Calculated properties

[GGA-PBEsol] ScGe2 (Cmcm), +3.6% uniaxial strain along [001], other dimensions held: D(E) averaged from about 0.2 eV below to about 0.2 eV above E_F = 0.387 states/eV per atom, strain energy E_s = 13.02 meV per atom, uniaxial stress σ (positive in tension) = 6.245 GPa
[WC] tetragonal Mg4ZnAl (I422, no. 97): D(E) averaged from about 0.2 eV below to about 0.2 eV above E_F = 0.400 states/eV per atom
[rVV10] trigonal VWS2Te2 (P3m1, no. 156), with the lattice vectors of NbWS2Te2: D(E) averaged from about 0.2 eV below to about 0.2 eV above E_F = 0.395 states/eV per atom, spin polarisation near the Fermi level = -63.19 %, highest spin moment of any atom = 0.724 μ_B
[GGA-PBEsol] tetragonal CaRuGa2 (P4/mmm, no. 123): D(E) averaged from about 0.2 eV below to about 0.2 eV above E_F = 0.331 states/eV per atom, mean Fermi velocity ⟨v_F⟩ = 5.079 10⁵ m/s, polycrystalline shear modulus in the Voigt-Reuss-Hill approximation = 57.44 GPa, VRH Young's modulus = 143.3 GPa, elastic stiffness coefficient c11 = 165.0 GPa, elastic stiffness coefficient c12 = 67.89 GPa
[vdW-DF-cx] Ta2NbPd (P4/mmm): D(E) averaged from about 0.2 eV below to about 0.2 eV above E_F = 0.909 states/eV per atom, mean Fermi velocity ⟨v_F⟩ = 3.884 10⁵ m/s
[MS-PBEl] trigonal Nb4Ru3Mo2 (P-3m1, no. 164) (remark: doubtful: the average over energy may be far from the value at the Fermi level itself, and can even change the other way): D(E) averaged from about 0.2 eV below to about 0.2 eV above E_F = 0.900 states/eV per atom
[HSE06 hybrid DFT] hexagonal Nb4TaC2N3 (P-6m2, no. 187): D(E) averaged from about 0.2 eV below to about 0.2 eV above E_F = 0.328 states/eV per atom
[HSE06 hybrid DFT] Sc2TiN3 (Immm), on the lattice of Sc2ZrN3: D(E) averaged from about 0.2 eV below to about 0.2 eV above E_F = 0.216 states/eV per atom
[MS-PBEl] tetragonal V2AgGa (P4/mmm, no. 123): D(E) averaged from about 0.2 eV below to about 0.2 eV above E_F = 0.868 states/eV per atom, mean Fermi velocity ⟨v_F⟩ = 3.300 10⁵ m/s
[optB88-vdW] hexagonal Zr6PtSi2 (P-62m, no. 189): D(E) averaged from about 0.2 eV below to about 0.2 eV above E_F = 1.041 states/eV per atom
[HSE12] trigonal W2CrSi2C5 (P3m1, no. 156): D(E) averaged from about 0.2 eV below to about 0.2 eV above E_F = 0.166 states/eV per atom, spin polarisation near the Fermi level = 23.46 %, highest spin moment of any atom = 2.363 μ_B
[SG4] CdSb2 (I4122), -0.75% biaxial strain in the (110) plane: D(E) averaged from about 0.2 eV below to about 0.2 eV above E_F = 0.113 states/eV per atom, strain energy E_s = 1.004 meV per atom, average in-plane stress (tensile positive) = -0.637 GPa
[HSE06 hybrid DFT] Y2Ni2GeSi (P-6m2): D(E) averaged from about 0.2 eV below to about 0.2 eV above E_F = 0.496 states/eV per atom
[DFT-LDA] ZrP2 (P6/mmm): D(E) averaged from about 0.2 eV below to about 0.2 eV above E_F = 0.591 states/eV per atom, mean Fermi velocity ⟨v_F⟩ = 6.986 10⁵ m/s
[OFR2] orthorhombic BaCu4As2 (Cmmm, no. 65), 15 GPa: D(E) averaged from about 0.2 eV below to about 0.2 eV above E_F = 0.350 states/eV per atom
[DFT-LDA] BaPt2Cd (R-3m): D(E) averaged from about 0.2 eV below to about 0.2 eV above E_F = 0.442 states/eV per atom, mean Fermi velocity ⟨v_F⟩ = 6.654 10⁵ m/s
[GGA-PBEsol] Sr2Ru4Si2AsP (Amm2): D(E) averaged from about 0.2 eV below to about 0.2 eV above E_F = 0.469 states/eV per atom
[BEEF-vdW] monoclinic Sr2PdSn3 (Cm, no. 8): D(E) averaged from about 0.2 eV below to about 0.2 eV above E_F = 0.410 states/eV per atom
[PBEsol+SOC] monoclinic Ta2VCo2Mo (C2/m, no. 12): D(E) averaged from about 0.2 eV below to about 0.2 eV above E_F = 1.302 states/eV per atom
[DFT-LDA] orthorhombic WP, (001)-plane biaxial strain: +1.5%: D(E) averaged from about 0.2 eV below to about 0.2 eV above E_F = 0.454 states/eV per atom
[DFT-LDA] tetragonal Fe2AlSi (P4/mmm, no. 123), (100)-plane biaxial strain: -3.6%: D(E) averaged from about 0.2 eV below to about 0.2 eV above E_F = 0.745 states/eV per atom, mean Fermi velocity ⟨v_F⟩ = 3.111 10⁵ m/s, strain energy E_s = 38.02 meV per atom, average in-plane stress (tensile positive) = -17.16 GPa
[WC] LaCu2B2C (I4/mmm), on the lattice of LaIr2B2C: D(E) averaged from about 0.2 eV below to about 0.2 eV above E_F = 0.455 states/eV per atom
[GGA-PBEsol] antiperovskite Er3InC (remark: not the ground state; doubtful): D(E) averaged from about 0.2 eV below to about 0.2 eV above E_F = 3.049 states/eV per atom
[GGA-PBEsol] cubic Ni2AuSn (Fm-3m, no. 225): D(E) averaged from about 0.2 eV below to about 0.2 eV above E_F = 0.524 states/eV per atom, mean Fermi velocity ⟨v_F⟩ = 6.692 10⁵ m/s, polycrystalline shear modulus in the Voigt-Reuss-Hill approximation = 30.96 GPa, VRH Young's modulus = 87.67 GPa, elastic stiffness coefficient c11 = 181.8 GPa, elastic stiffness coefficient c12 = 169.3 GPa
[r2SCAN meta-GGA] trigonal Mg2LaAs2 (P-3m1, no. 164): D(E) averaged from about 0.2 eV below to about 0.2 eV above E_F = 0.357 states/eV per atom, direction-averaged Drude plasma frequency = 3.403 eV, in-plane Drude plasma frequency = 4.122 eV, Drude plasma energy ħω_p along the c axis = 0.871 eV, orientation-averaged ρλ product = 24.00 10⁻¹⁶ Ω m², product of resistivity and electron mean free path in the ab plane = 16.36 10⁻¹⁶ Ω m²
[r2SCAN meta-GGA] rhombohedral Zr2V2W3 (R-3m, no. 166): D(E) averaged from about 0.2 eV below to about 0.2 eV above E_F = 1.090 states/eV per atom
[r2SCAN+SOC] cubic SrCaCu2 (Fm-3m, no. 225): D(E) averaged from about 0.2 eV below to about 0.2 eV above E_F = 0.735 states/eV per atom, mean Fermi velocity ⟨v_F⟩ = 5.744 10⁵ m/s
[HSE06 hybrid DFT] Ni2ScGe2 (I4/mmm): D(E) averaged from about 0.2 eV below to about 0.2 eV above E_F = 0.435 states/eV per atom
[rev-vdW-DF2] TiSnTaSe6 (P3m1), -1% biaxial strain in the (10-10) plane: D(E) averaged from about 0.2 eV below to about 0.2 eV above E_F = 0.359 states/eV per atom
[OFR2] orthorhombic MnPd2 (Immm, no. 71) (remark: not the ground state): D(E) averaged from about 0.2 eV below to about 0.2 eV above E_F = 0.589 states/eV per atom, mean Fermi velocity ⟨v_F⟩ = 4.767 10⁵ m/s, spin polarisation near the Fermi level = -9.91 %, highest spin moment of any atom = 3.971 μ_B; vs experiment: MnPd2 (orthorhombic, Pnma): ordered moment 4 μB (powder, for Mn, sample with 32 at% Mn, neutron diffraction)
[DFT-LDA] cubic Ru2AlSi (Fm-3m, no. 225), -0.5% strain applied along the [110] axis: D(E) averaged from about 0.2 eV below to about 0.2 eV above E_F = 0.434 states/eV per atom, mean Fermi velocity ⟨v_F⟩ = 6.045 10⁵ m/s
[HSE06 hybrid DFT] Au3Zn (P63/mmc): D(E) averaged from about 0.2 eV below to about 0.2 eV above E_F = 0.217 states/eV per atom